DFT results

At the r2SCAN+rVV10 level, an S vacancy decorated with 2 F atoms in the interfacial region of amorphous HfO$_2$ on monolayer WS$_2$ (within 1L WS$_2$, 1.5 Å away from interface no. 1) (remark: one site in one model; one charge is only metastable; includes a wider rearrangement of the stack; the same calculation in HSE06 missed its lab check) shows a (+1/0) charge transition level above the VBM of monolayer WS$_2$ of -0.22 eV.